crystal; symmetry; case; theory; remark; change in unrelaxed cleavage energy per S atom with respect to the pristine crystal [eV]; maximum traction under rigid separation (estimated at the r2SCAN peak-traction opening) [GPa]; estimated change in peak cohesive stress (σ_max − σ_max,pure)/σ_max,pure at the r2SCAN peak-traction opening [%]
molybdenum; Im-3m; brittle cleavage along a (100) sheet of S solutes occupying Mo lattice sites, S areal density 2.52 nm⁻², i.e. 1 per 4 in-plane primitive cells, uncharged cell, interlayer spacing 1.58 Å at the cut; r²SCAN+rVV10 on r²SCAN geometries; "not checked against measurements; r2SCAN probably overstates the clean faces' magnetism"; -3.04; 39.2; -12.2